First-principles data

According to DFT (r2SCAN), MgO₆Sn₂Te (Fm3̄m) (keeping the MgPb₂TeO₆ lattice) has an electron effective mass of 0.31 m_e. According to PET-OMat-S (machine-learned potential), AlCoMoTi (Pmmm) (+3% isotropic strain within the (010) plane) has an energy relative to the unstrained cell of 19.29 meV/atom and a mean in-plane stress, positive in tension of 7.088 GPa. According to DFT (LDA), AuSb2GaTe5 (P-3m1) (P-3m1 order with 33% unlike pairs) has a density of states within about 0.4 eV of the Fermi level of 0.439 states/eV per atom. At the DFT (PBE) level, AlGa₅N₃Sb₃ (Pm) shows a density of states within about 0.4 eV of the Fermi level of 0.135 states/eV per atom. According to SevenNet-0 (machine-learned potential), β-BiPd (uniaxial [100] strain of +1.5%) has an energy relative to the unstrained cell of 0.428 meV/atom and a uniaxial stress, positive in tension of 0.404 GPa. According to DFT (PBE), SrPbRu2O6 (I-42m) has a volume of 12.5 Å³/atom. At the HSE03 level, In2PAs (P-4m2) shows a calculated smallest direct gap of 0.686 eV. According to DFT (r2SCAN), C₂TaTi (P4/mmm) (+2% axial strain along [100] at fixed cross-section) has a lowest optical phonon at the zone centre (negative if imaginary) of 231.1 cm⁻¹.